Simulation summary

KO3Br (R3m), (11-20) surface, 11.8 Å film by PET-OMat-S (machine-learned potential) -> surface energy 0.10 J/m2
(001) Ga2Ni3Sb2 surface (No. 12), 5.1 Å film by MACE-MPA-0 (machine-learned potential) -> surface energy 0.35 J/m2